Simulation summary

| Crystal | Case | Theory | Remark | Effective correlation energy U [eV] |
|---|---|---|---|---|
| O-site N dopant in a-InGaZnO₄ (270 K/ps quench) | fourfold-coordinated O site, originally 1.87 Å from Ga, 2.03 and 2.05 Å from two Zn, 2.26 Å from In | HSE | a learned potential made the glass; not checked against measurements, and a related check on crystals missed; a single hole may be bound too weakly; one site in one model | -1.04 |